Calculated properties

r2SCAN+rVV10 gives copper magnesium aluminum selenide (CuMg2AlSe4) [#31] a density of 3.99 g/cm³, an energy above competing phases of 28 meV/atom and a cohesive energy of 3.87 eV/atom. r2SCAN predicts that η-Ru2Zr4N has a density of 8.17 g/cm³, an energy above competing phases of 64 meV/atom, a cohesive energy of 6.66 eV/atom and a states at Fermi level of 0.37 per eV per atom. r2SCAN predicts that cesium rhodium platinum germanide (CsRhPtGe2) [#119] has a density of 7.59 g/cm³, a cohesive energy of 4.44 eV/atom and a states at Fermi level of 0.184 per eV per atom. r2SCAN predicts that rutile plumbic oxide has a density of 9.39 g/cm³, an energy above competing phases of -45 meV/atom, a cohesive energy of 3.80 eV/atom and a states at Fermi level of 0.04 per eV per atom. In the lab, it shows a density of 9.375 g/cm³ (β, single crystal) and a cohesive energy of 3.34 eV per atom (heats of formation).